Calculated properties

With SevenNet-l3i5 (machine-learned potential), we obtain for ordered CuIn₀.₇₅Al₀.₂₅O₂ (C2/m) (-0.75% biaxial strain in the (001) plane) a cell volume per atom of 13 Å³ per atom. With DFT (PBEsol), we obtain for Pb₂KTlI₆ (P4/mmm) (on the lattice of CsKPb2I6) (remark: without LO-TO splitting) a top zone-centre optical mode of 122 1/cm.